CsO8P2Ru in P-3 by r2SCAN → magnetization M 0.00 μ_B/atom
Na3O4V in P-43n by r2SCAN → ρ_calc 2.77 g/cm^3, energy relative to competing phases 49 meV atom⁻¹, cohesive energy 4.70 eV/atom [expt.: Na3O4V (cubic): density 2.722 g/cm³]
RbNa2AuSi4 in I4/mcm by r2SCAN+rVV10 → ρ_calc 3.28 g/cm^3, energy relative to competing phases 126 meV atom⁻¹, cohesive energy 3.30 eV/atom, electronic density of states at the Fermi level N(EF) 0.05 per eV per atom
Ba4Cu2HgZnO8 in I4/mmm by r2SCAN → magnetization M 0.00 μ_B/atom
Bi3GeNi6S4 in Cm by r2SCAN+rVV10 → volume 17.1 Å³/atom
Ba2Bi2Eu2O in I4/mmm by r2SCAN+rVV10 (remark: the magnetic order is undecided) → magnetization M 2.00 μ_B/atom
VSi2O6 in P-1 by r2SCAN+rVV10 (remark: the magnetic order is undecided) → magnetization M 0.11 μ_B/atom
Au4MgPt in Cm by r2SCAN → magnetization M 0.00 μ_B/atom
LaMgSi in P4/nmm by PBE → ρ_calc 4.35 g/cm^3, energy relative to competing phases 48 meV atom⁻¹, cohesive energy 3.94 eV/atom, electronic density of states at the Fermi level N(EF) 0.53 per eV per atom
CrLu2O6 in Ccce by HSE06 → calculated VBM–CBM gap 2.54 eV
RbZn2Sb2 in I4/mmm by PBE → volume 29.8 Å³/atom
KCoCl4 in F222 by r2SCAN+U → volume 45.7 Å³/atom
Gd2HfO4Pt in P4/mmm by PBE → calculated VBM–CBM gap 0.00 eV
Al2CaCu in Cmcm, element: H by r2SCAN → avg. E_bind of H inserted into the host 0.19 eV
CaCuFeLuO5 in Pmmm by r2SCAN+U → volume 11.8 Å³/atom
BaC6N6Nb2 in P6/mmm by r2SCAN → volume 16.1 Å³/atom